First-principles data

crystal & symmetry & system & method & remark & result & lab value \\
\hline
V2AlC MAX phase & P6_3/mmc, No. 194 & - & optB88-vdW & - & DOS within ~0.2 eV of E_F 0.593 states/eV per atom & - \\
delta-AuSn & - & +2% axial strain in the [1-100] direction & r²SCAN+D3(BJ) & - & DOS within ~0.2 eV of E_F 0.322 states/eV per atom; average v_F 11.85 10⁵ m/s & - \\
RuPt & Pmma & - & optB88-vdW & - & DOS within ~0.2 eV of E_F 1.664 states/eV per atom; average v_F 2.897 10⁵ m/s & - \\
LaNi2Ge2 & I4/mmm, No. 139 & - & WC & - & DOS within ~0.2 eV of E_F 0.824 states/eV per atom & - \\
rock-salt TiC & Fm-3m & - & WC & - & DOS within ~0.2 eV of E_F 0.151 states/eV per atom; average v_F 5.604 10⁵ m/s & - \\
BaAuIn3 & I4mm, No. 107 & - & r²SCAN & - & DOS within ~0.2 eV of E_F 0.377 states/eV per atom & - \\
Ti3Ru & P4/mmm & - & HSE12s+SOC & - & DOS within ~0.2 eV of E_F 0.886 states/eV per atom; average v_F 3.195 10⁵ m/s & - \\
Sr2Cu & Fm-3m, No. 225 & - & rev-vdW-DF2 & doubtful: the average over energy may be far from the value at the Fermi level itself, and can even change the other way & DOS within ~0.2 eV of E_F 1.059 states/eV per atom & - \\
Sc2GeC & P6_3/mmc, No. 194 & - & r²SCAN & - & DOS within ~0.2 eV of E_F 0.185 states/eV per atom & - \\
ScAuCu & Cmcm & - & r²SCAN+rVV10 & - & DOS within ~0.2 eV of E_F 0.482 states/eV per atom & - \\
fcc Pd & - & +0.8% axial strain in the [111] direction & BLYP & - & DOS within ~0.2 eV of E_F 2.499 states/eV per atom; average v_F 2.532 10⁵ m/s; orientationally averaged unscreened plasma frequency 6.500 eV; intraband plasma energy for polarisation parallel to the basal plane 6.537 eV; bare c-axis plasma frequency ω_p,c 6.424 eV; bulk resistivity × MFP, directional mean 4.898 10⁻¹⁶ Ω m² & unstrained Pd (Fm-3m): plasma energy = 5.5 eV, plasma energy = 6.5 eV (crystalline, Drude range up to 0.16 eV, damping 0.16 eV, optical) \\
SrMgAgSn2 & I-4m2, No. 119 & +3% strain along [001], no Poisson relaxation & WC & - & DOS within ~0.2 eV of E_F 0.235 states/eV per atom & - \\